Computed values

C8H6BrIN2O3 (space group P-1) was studied in r2SCAN+rVV10, where its 2p orbital population per C atom (occupied states) equals 2.6, its VBM-referenced center of mass of the occupied C 2p partial DOS equals -5.19 eV, its 1s orbital population per H atom (occupied states) equals 0.6, its VBM-referenced center of mass of the occupied H 1s partial DOS equals -5.72 eV, its 2p orbital population per O atom (occupied states) equals 4.5 and its VBM-referenced center of mass of the occupied O 2p partial DOS equals -3.61 eV.

rhombohedral Y2MnFe (space group R3m) was studied in r2SCAN+rVV10, where its 4d orbital population per Y atom (occupied states) equals 2.0, its normalized first moment of the occupied Y 4d projected density of states about E_F equals -1.49 eV, its 3d orbital population per Mn atom (occupied states) equals 5.8, its normalized first moment of the occupied Mn 3d projected density of states about E_F equals -2.82 eV, its 3d orbital population per Fe atom (occupied states) equals 6.8 and its normalized first moment of the occupied Fe 3d projected density of states about E_F equals -2.74 eV.

Within r2SCAN+rVV10, orthorhombic C2H2Cl4 (space group P212121) is found to have a 2p orbital population per C atom (occupied states) of 2.9, a 1s orbital population per H atom (occupied states) of 0.7, a VBM-referenced center of mass of the occupied H 1s partial DOS of -5.47 eV, a 3p orbital population per Cl atom (occupied states) of 5.1 and a VBM-referenced center of mass of the occupied Cl 3p partial DOS of -1.71 eV.

La6Sn2SbSe3 (space group C2/m) was studied in r2SCAN+rVV10, where its 5d orbital population per La atom (occupied states) equals 2.0, its normalized first moment of the occupied La 5d projected density of states about E_F equals -2.48 eV, its 4f orbital population per La atom (occupied states) equals 0.1, its normalized first moment of the occupied La 4f projected density of states about E_F equals -1.80 eV, its 5s orbital population per Sn atom (occupied states) equals 1.3 and its normalized first moment of the occupied Sn 5s projected density of states about E_F equals -6.68 eV.

orthorhombic CaCd4 (space group Immm) was studied in DFT (r2SCAN), where its 4d orbital population per Cd atom (occupied states) equals 10 and its normalized first moment of the occupied Cd 4d projected density of states about E_F equals -9.18 eV.

orthorhombic CsKHI3 (space group Cmcm) was studied in r2SCAN+rVV10, where its 5p orbital population per I atom (occupied states) equals 5.5 and its VBM-referenced center of mass of the occupied I 5p partial DOS equals -0.92 eV.

monoclinic ordered SrAu3In0.5Al0.5 (space group C2/m) was studied in DFT (r2SCAN), where its 5d orbital population per Au atom (occupied states) equals 9.7, its normalized first moment of the occupied Au 5d projected density of states about E_F equals -4.73 eV, its 5s orbital population per In atom (occupied states) equals 1.5, its normalized first moment of the occupied In 5s projected density of states about E_F equals -5.94 eV, its 5p orbital population per In atom (occupied states) equals 2.7 and its normalized first moment of the occupied In 5p projected density of states about E_F equals -2.96 eV.

Within DFT (r2SCAN), cubic Fe2RuGa (space group F-43m) is found to have a 4p orbital population per Ga atom (occupied states) of 2.6 and a normalized first moment of the occupied Ga 4p projected density of states about E_F of -3.81 eV.

Within DFT (r2SCAN), hexagonal TiPH (space group P-6m2) is found to have a 3d orbital population per Ti atom (occupied states) of 3.0, a normalized first moment of the occupied Ti 3d projected density of states about E_F of -3.01 eV, a 3p orbital population per P atom (occupied states) of 3.7, a normalized first moment of the occupied P 3p projected density of states about E_F of -3.28 eV, a 1s orbital population per H atom (occupied states) of 1.1 and a normalized first moment of the occupied H 1s projected density of states about E_F of -5.62 eV.

Within DFT (r2SCAN), tetragonal MnPdPtIn (space group I-4m2) is found to have a 5s orbital population per In atom (occupied states) of 1.2, a normalized first moment of the occupied In 5s projected density of states about E_F of -6.73 eV, a 5p orbital population per In atom (occupied states) of 2.4 and a normalized first moment of the occupied In 5p projected density of states about E_F of -3.92 eV.

Within DFT (r2SCAN), monoclinic Ag2CrV2S6 (space group C2/m) is found to have a 4d orbital population per Ag atom (occupied states) of 9.8, a VBM-referenced center of mass of the occupied Ag 4d partial DOS of -3.83 eV, a 3d orbital population per Cr atom (occupied states) of 4.8, a VBM-referenced center of mass of the occupied Cr 3d partial DOS of -2.42 eV, a 3d orbital population per V atom (occupied states) of 3.7 and a VBM-referenced center of mass of the occupied V 3d partial DOS of -2.36 eV.

Within DFT (r2SCAN), Y5Ir4Au (space group P4/mmm) is found to have a 4d orbital population per Y atom (occupied states) of 2.1, a normalized first moment of the occupied Y 4d projected density of states about E_F of -2.83 eV, a 5d orbital population per Ir atom (occupied states) of 8.1, a normalized first moment of the occupied Ir 5d projected density of states about E_F of -2.56 eV, a 5d orbital population per Au atom (occupied states) of 9.6 and a normalized first moment of the occupied Au 5d projected density of states about E_F of -5.08 eV.

Within r2SCAN+U, orthorhombic Ca2MoO4 (space group Pbca) is found to have a 4d orbital population per Mo atom (occupied states) of 3.8, a VBM-referenced center of mass of the occupied Mo 4d partial DOS of -3.91 eV, a 2p orbital population per O atom (occupied states) of 5.2 and a VBM-referenced center of mass of the occupied O 2p partial DOS of -3.47 eV.

orthorhombic Ni8Ge2As (space group Immm) was studied in DFT (r2SCAN), where its 3d orbital population per Ni atom (occupied states) equals 8.9, its normalized first moment of the occupied Ni 3d projected density of states about E_F equals -2.02 eV, its 4s orbital population per Ge atom (occupied states) equals 1.4, its normalized first moment of the occupied Ge 4s projected density of states about E_F equals -10.20 eV, its 4p orbital population per Ge atom (occupied states) equals 3.2 and its normalized first moment of the occupied Ge 4p projected density of states about E_F equals -4.72 eV.

Within r2SCAN+rVV10, monoclinic K2TiI4Cl2 (space group C2/m) is found to have a 3p orbital population per Cl atom (occupied states) of 5.5 and a VBM-referenced center of mass of the occupied Cl 3p partial DOS of -3.02 eV.

Within DFT (r2SCAN), orthorhombic NbNi5Pt6 (space group Cmmm) is found to have a 4d orbital population per Nb atom (occupied states) of 4.1, a normalized first moment of the occupied Nb 4d projected density of states about E_F of -3.85 eV, a 3d orbital population per Ni atom (occupied states) of 8.8, a normalized first moment of the occupied Ni 3d projected density of states about E_F of -1.94 eV, a 5d orbital population per Pt atom (occupied states) of 9.0 and a normalized first moment of the occupied Pt 5d projected density of states about E_F of -3.92 eV.

Within r2SCAN+rVV10, tetragonal CaIn2Bi5 (space group I4/mmm) is found to have a 5s orbital population per In atom (occupied states) of 1.5, a normalized first moment of the occupied In 5s projected density of states about E_F of -4.47 eV, a 5p orbital population per In atom (occupied states) of 1.7, a 6s orbital population per Bi atom (occupied states) of 1.9, a normalized first moment of the occupied Bi 6s projected density of states about E_F of -10.83 eV and a 6p orbital population per Bi atom (occupied states) of 3.3.

orthorhombic La2Pd3Zn (space group Fmmm) was studied in DFT (r2SCAN), where its 3d orbital population per Zn atom (occupied states) equals 9.9 and its normalized first moment of the occupied Zn 3d projected density of states about E_F equals -7.49 eV.

cubic NbFeCoZn (space group F-43m) was studied in DFT (r2SCAN), where its 3d orbital population per Zn atom (occupied states) equals 9.9 and its normalized first moment of the occupied Zn 3d projected density of states about E_F equals -7.12 eV.

Within DFT (r2SCAN), hexagonal Sc10In3Bi3 (space group P-62m) is found to have a 6s orbital population per Bi atom (occupied states) of 1.6, a normalized first moment of the occupied Bi 6s projected density of states about E_F of -11.73 eV, a 6p orbital population per Bi atom (occupied states) of 3.9 and a normalized first moment of the occupied Bi 6p projected density of states about E_F of -3.31 eV.

Within DFT (r2SCAN), HfPd14Al (space group P4/mmm) is found to have a 5d orbital population per Hf atom (occupied states) of 2.6, a normalized first moment of the occupied Hf 5d projected density of states about E_F of -3.39 eV, a 4d orbital population per Pd atom (occupied states) of 9.3, a normalized first moment of the occupied Pd 4d projected density of states about E_F of -2.66 eV, a 3p orbital population per Al atom (occupied states) of 2.0 and a normalized first moment of the occupied Al 3p projected density of states about E_F of -3.92 eV.

HfZr2AgN (space group P4/mmm) was studied in DFT (r2SCAN), where its 5d orbital population per Hf atom (occupied states) equals 2.8, its normalized first moment of the occupied Hf 5d projected density of states about E_F equals -2.31 eV, its 4d orbital population per Zr atom (occupied states) equals 2.9, its normalized first moment of the occupied Zr 4d projected density of states about E_F equals -2.19 eV, its 4d orbital population per Ag atom (occupied states) equals 9.7 and its normalized first moment of the occupied Ag 4d projected density of states about E_F equals -5.05 eV.

Within DFT (r2SCAN), hexagonal Dy5Ru19P12 (space group P-62m) is found to have a 5d orbital population per Dy atom (occupied states) of 2.2, a normalized first moment of the occupied Dy 5d projected density of states about E_F of -2.88 eV, a 4d orbital population per Ru atom (occupied states) of 7.4, a normalized first moment of the occupied Ru 4d projected density of states about E_F of -2.65 eV, a 3p orbital population per P atom (occupied states) of 3.3 and a normalized first moment of the occupied P 3p projected density of states about E_F of -5.12 eV.

Within DFT (r2SCAN), tetragonal FeCo5Al4 (space group P4/mmm) is found to have a 3d orbital population per Fe atom (occupied states) of 6.6, a normalized first moment of the occupied Fe 3d projected density of states about E_F of -3.37 eV, a 3d orbital population per Co atom (occupied states) of 8.0, a normalized first moment of the occupied Co 3d projected density of states about E_F of -2.10 eV, a 3p orbital population per Al atom (occupied states) of 2.4 and a normalized first moment of the occupied Al 3p projected density of states about E_F of -4.35 eV.